- CuGdO₂ (space group R3̄m): r2SCAN meta-GGA density 6.56 g/cm³, energy above competing phases 22 meV/atom, cohesive energy 5.90 eV/atom
- LiCu2BP2O8(OH)2 (space group C2/c): r2SCAN meta-GGA density 3.52 g/cm³, energy above competing phases 8 meV/atom, cohesive energy 4.96 eV/atom; vs expt.: LiCu2BP2O8(OH)2 (monoclinic): density 3.528 g/cm³ (single crystal, X-ray density)